DFT results

## aqueous [Ru(NH3)5(OH)]⁺, octahedral, singlet
B3LYP-D4/C-PCM with no outer waters results
shortest bond length from Ru to ammonia: 2.150 Å
longest bond length from Ru to ammonia: 2.158 Å
Ru–OH bond length: 2.155 angstrom

## [Ru(NH3)2(OH)(H2O)3]²⁺(aq), octahedral, S = 1/2
B3LYP-D4/C-PCM with no outer waters results
shortest bond length from Ru to ammonia: 2.072 Å
longest bond length from Ru to ammonia: 2.080 Å
Ru–OH bond length: 1.923 angstrom
shortest Ru–O(aqua) bond length: 2.123 angstrom
max. ruthenium–water bond length r(Ru–Ow): 2.157 angstrom

## [Ru(NH3)5(H2O)]3+ cation in aqueous media, octahedral, S = 1/2
B3LYP-D4/C-PCM with no outer waters results
shortest bond length from Ru to ammonia: 2.079 Å
longest bond length from Ru to ammonia: 2.118 Å
Ru–O(water) bond distance: 2.071 angstrom